DFT results

We ran r2SCAN+rVV10 on clean monoclinic ZrO₂(-111) substrate after CH₃ adsorption (molecularly adsorbed at 0.75 per nm²) and found that its shortest bond from adsorbate C to surface Zr is 2.79 Å and its largest change in C-H bond length on adsorption is 0.006 Å.